Simulation summary

Ga₅Al₃N₅As₃ (Pm) was studied in PET-OMat-S (machine-learned potential), where its ΔHf equals 0.0 eV/atom.